Q: What does r²SCAN+rVV10//rev-vdW-DF2 give for the TiSi2(131) surface step SiBrCl2(ad) → SiCl2(ad) + Br(ad) (Strukturbericht C54, Si/Ti-terminated, cell edges a < b < c) (remark: not checked against measurements)?
A: The reaction energy with each species adsorbed separately is -1.31 eV.

Task: estimate the PBE0-D3(BJ)/SMD//B3LYP-D4 with no outer waters result for the aqueous conversion of [Co(C2O4)(OH)(H2O)3]⁻ (octahedral, quartet, ligand bound by 2 carboxyl O) to [Co(C2O4)(OH)(H2O)2]⁻ (trigonal bipyramidal, quartet, ligand bound by 2 carboxyl O) (balanced by liquid water; ligand, in any protonation state: oxalate) (remark: not checked against measurements).
Answer: change in standard Gibbs free energy at 25 °C 0.9 kJ mol⁻¹

Task: estimate the RPBE result for O at the Al/TiN coincidence phase boundary with (111) planes facing each other and Ti-terminated TiN (0.90 nm² of interface per solute atom, surface cell ratio 13:12, relative rotation 16.1°, residual TiN strain -1.7% / -1.7%) (remark: not checked against measurements; an idealized interface, with no sites tried inside the TiN).
Answer: segregation energy at the most stable site, relative to an interstitial site in bulk Al (negative = favorable segregation) -0.27 eV

Q: What does HSE06 on r²SCAN geometries give for an O atom (bonded to 2 In and 2 Zn; 3.36 Å from the defect) at an O vacancy holding one H (charge -1; as H on metal; the missing O was bonded to 2 In and 2 Zn; nearest metals Zn at 1.9 Å, In at 1.9 Å, Zn at 2.3 Å, In at 2.6 Å and Zn at 3.7 Å) in amorphous multicomponent oxide with In, Ga and Zn cations in a mole ratio of 2:1:3 (remark: such values missed their lab check; a learned potential made the glass; it may ionize in a larger cell; metals trap two of the electrons, and in HSE06 such forms are almost never as stable as charge +1)?
A: The NQCC C_Q for ¹⁷O is 1.92 MHz.

Task: estimate the r²SCAN result for a vacant O site adjacent to Hf-site Nb in monoclinic hafnium dioxide (P2_1/c) (oxygen site having 4 hafnium neighbours, mean distance 2.20 Å, excess of spin-up over spin-down worth 2 μB at charge -1 and 1 μB at charge -2).
Answer: mass-weighted lattice relaxation ΔQ between the -1 and -2 charge states 2.28 amu^½ Å and maximum atomic displacement between charge states -1 and -2 0.15 Å

Task: estimate the r²SCAN result for D024 TiPd3 (P6_3/mmc).
Answer: a 5.507 Å and c 8.991 Å
Measurements on it find a = 5.489, c = 8.964 Å (DO24).

Q: What does B2GP-PLYP-D3(BJ)//ωB97X-D3(BJ) give for the gas-phase dissociation NF2Cl → NF2 + Cl (remark: not checked against measurements)?
A: The bond dissociation energy (BDE) at 0 K is 1.32 eV.

Q: What does rev-vdW-DF2//r²SCAN+rVV10 give for the reaction Mg(C5H5)2(g) → MgC5H5* + C5H5* (dissociative adsorption; MgC5H5 goes to the Ga atom and C5H5 to the N atom) at two bonded surface atoms (bare Ga and bare N) on bare GaN(11-20) (slab model with a 1.14 nm² lateral cell) (remark: r2SCAN+rVV10 missed its lab check on barriers; a higher saddle may lie on the way; a lower path may exist; crowded by its periodic images; one fragment hasn't reached its own site; the saddle covers only a later part of the step; the saddle covers only part of the step)?
A: The activation barrier relative to the start of the reaction pathway is 1.11 eV, the apparent activation energy (TS relative to the separated reactants) is -0.39 eV, the energy barrier of the reverse step is 0.82 eV and the overall energy barrier (largest rise from any state to a later one) is 1.11 eV.

Task: estimate the r²SCAN result for CaCu5-type YCu5 (P6/mmm) (remark: not checked against measurements).
Answer: electron-phonon interaction constant lambda 0.246, λtr along the a axis 0.243, transport electron-phonon coupling constant λtr along c 0.294 and logarithmic mean phonon energy, ω_log 14.2 meV

Q: What does optB88-vdW//rev-vdW-DF2 give for MoOCl_ads → MoO_ads + Cl_ads on silicon-terminated tetragonal MoSi2(112) (remark: the same calculation in rev-vdW-DF2 missed its lab check)?
A: The reaction barrier measured from the adsorbed reactant is 0.75 eV.

Q: What does LAK on r²SCAN geometries give for an O atom (bonded to 1 In and 3 Zn; 2.56 Å from the defect) at interstitial H (charge -1; as H on metal; nearest metals Zn at 1.8 Å, Ga at 1.8 Å, In at 2.1 Å, In at 2.7 Å and Zn at 3.1 Å) in amorphous InGaZnO4 (remark: such values missed their lab check; a learned potential made the glass; usually not the lowest form at this charge; the sign means little, as η is near 1)?
A: The NQCC C_Q for ¹⁷O is -1.95 MHz.

Q: What does r²SCAN+rVV10 give for an inhibitor layer of diethyl sulfide (bound by Et2S → C2H5S* + C2H5*) on bare Ru(0001) (1.57 nm² cell, 0.6 molecules per nm²) (remark: this form may be reached only by further steps)?
A: The surface coverage θ from the molecules' van der Waals radii is 0.23, the D_max of the openings in the layer is 9.1 Å and the mean z_top of the molecules above the surface is 4.9 Å.

Q: What does HSE06-D3(BJ)//r²SCAN+rVV10 give for the reaction O-H* + Mo(NMe2)4 → O-Mo(NMe2)3* + HNMe2 (Mo(NMe2)4 = tetrakis(dimethylamido)molybdenum) on wurtzite CoO(0001) with 5.7 bridging OH per nm² (a model of native cobalt oxide) (1.40 nm² of surface per supercell) (remark: r2SCAN+rVV10 missed its lab check on barriers; a spin crossing wasn't calculated; an electron probably moves on adsorption; includes a rearrangement of the surface)?
A: The Ea from the adsorbed state is -0.07 eV.

Task: estimate the rev-vdW-DF2 result for *Al(C2H5)F → *Al(C2H5) + *F on the Al/Ir-terminated IrAl(110) facet.
Answer: stretched Al-F bond length in the TS geometry (bond breaking) 2.53 Å, abs(ν_imag) at the TS, rigid slab 137 cm^-1, q_Bader(ads) at the TS 0.34 e and zero-point energy contribution to the forward activation barrier -0.02 eV

Task: estimate the transition-state theory on rev-vdW-DF2//r²SCAN+rVV10 result for the reaction GaCH3(g) + H* → GaH(CH3)* (insertion in a surface bond) at a surface Ge atom next to Si on Si(001)-(2×1):H (simulation box cross-sectional area: 2.36 nm2) (remark: not checked against measurements).
Answer: log10(r/s⁻¹) per free site from the gas at 1 Torr and 400 °C 1.2, log10(r/s⁻¹) per free site from the gas at 1 Torr and 600 °C 1.6, log10(r/s⁻¹) per free site from the gas at 1 Torr and 800 °C 2.0, log10(r/s⁻¹) per free site from the gas at 1 Torr and 1000 °C 2.2, log10 of the rate constant (s⁻¹) for reaction from the adsorbed state at 400 °C 6.7 and log10 of the rate constant (s⁻¹) for reaction from the adsorbed state at 600 °C 8.0

Task: estimate the rev-vdW-DF2 result for CH2C* dissociation to CH2* + C* on MnP-type RhSi(011) (Si termination, b < a < c setting) (remark: this method missed its lab check).
Answer: reaction barrier measured from the adsorbed reactant 2.07 eV

Q: What does RPBE ΔSCF on r²SCAN+rVV10 geometries give for a surface Mo atom (bonded to H, O and 10 Mo, and to O of the adsorbate; 1.1 Å below the adsorbate-free surface's top heavy atom) beside reacted acetylacetone (enol) (split into C5H7O2 (on Mo) and H (on Mo)) on Mo(110), with half a layer of O in threefold hollows (2×1) (coverage 0.89 per nm²) (remark: its lab check passed, but had no case like this; other products may be lower)?
A: The EB(Mo 3d5/2) (EF = 0, calibrated to one experimental line) is 228.22 eV and the EB(Mo 3d5/2) − EB(substrate Mo 3d5/2) is 0.32 eV.

Task: estimate the r²SCAN with a full core hole result for an O atom (neighbours Zn at 1.89 Å (which has 4 O), Zn at 1.96 Å (4 O), In at 2.05 Å (4 O), In at 2.62 Å (6 O); 1.84 Å from the defect) at an O vacancy (charge +2; the missing O was bonded to 2 In, 1 Ga and 1 Zn; nearest metals Zn at 2.0 Å, In at 2.2 Å, Ga at 2.3 Å, In at 2.6 Å and Zn at 3.1 Å) in amorphous multicomponent oxide with In, Ga and Zn cations in a mole ratio of 4:2:3 (remark: such values missed their lab check; a learned potential made the glass).
Answer: ΔE_onset (O K-edge XAS, relative to the same atom without the defect) -0.43 eV and O K-edge NEXAFS centroid shift referenced to the same atom without the defect -0.50 eV

Q: What does LC-ωPBE-D3(BJ)/SMD//B3LYP-D4 give for the scission of the Si-N bond of Si(NH2)3-NH2 (a Si3N4 model cluster) by H2PO4⁻ in aqueous solution (microsolvated by 3 extra waters, 1 mol/L etchant, associative route, not the most favorable path found) (remark: this method missed its lab check; ωB97M-V's Si-N barriers are far below those from measured etch rates)?
A: The free energy of activation ΔG_act (25 °C, max. rise from reactants or any prior minimum) is 37.6 kJ mol⁻¹.

Q: What does r²SCAN-D4//ωB97X-D3(BJ) give for gaseous CH2CHO (name: vinoxy radical) (remark: this method's mean absolute error is over its lab check's limit)?
A: The adiabatic electron affinity Eea is 1.69 eV.

Q: What does binary-encounter-Bethe (BEB) theory on Hartree-Fock orbitals with an ωB97M-V threshold give for gaseous SbH2(OiPr) (name: dihydrido(isopropoxo)antimony) (remark: not checked against measurements)?
A: The electron-impact total ionization cross section (TICS) at 10 eV is 0.0659 Å², the electron-impact total ionization cross section (TICS) at 12 eV is 0.550 Å², the electron-impact total ionization cross section (TICS) at 15 eV is 1.95 Å², the electron-impact total ionization cross section (TICS) at 20 eV is 5.13 Å², the electron-impact total ionization cross section (TICS) at 30 eV is 9.81 Å² and the electron-impact total ionization cross section (TICS) at 50 eV is 13.5 Å².

Task: estimate the ωB97M-V//ωB97X-D3(BJ) result for the gas-phase dissociation C3H8⁺ → iPr + H⁺ (parent molecule: propane) (remark: not checked against measurements).
Answer: energy change on dissociation at 0 K 6.90 eV

Task: estimate the r²SCAN+rVV10 result for HCOOH adsorbed on a bare TiN(100) slab (0.86 intact molecules per nm²) (remark: the program warned about an electronic state; at best metastable, as a reacted form is lower in r2SCAN+rVV10).
Answer: adsorbate charge state from Bader charge analysis (net charge, electron gain negative) -0.15 e and ΔΦ -0.06 eV

Task: estimate the PBEsol on HSE06 geometries result for a Si dangling bond (backed by three Si, a centre of the Pb family) (charge -1; 0.9 Å into the Si from the interface; nearest its centre are Si at 0.0 Å, Si at 2.4 Å and Si at 2.4 Å) in a stack of SiO2 film on the Si(110) substrate in model 2 (remark: atoms' shifts narrowly missed their lab check; one small model of the interface).
Answer: defect-induced O 1s core-level binding energy shift (initial-state approximation, single atom at 3.5 Å from the defect centre, higher-valued of 2 groups there) -0.38 eV, defect-induced initial-state Si 2p binding-energy shift for one atom 3.7 Å from the defect center (lower-valued of 2 site types at that distance) -0.39 eV, change in Si 2p binding energy on introducing the defect (initial-state model, 2-atom average for the higher-valued of 2 kinds of site 3.7 Å from the defect centre) -0.33 eV, defect-induced O 1s core-level binding-energy shift without final-state effects, for an individual atom 3.7 Å from the defect centre -0.37 eV, defect-induced Si 2p core-level binding-energy shift without final-state effects, for an individual atom 3.8 Å from the defect centre -0.37 eV and defect-induced Si 2p core-level binding-energy shift without final-state effects, for an individual atom 3.9 Å from the defect centre -0.31 eV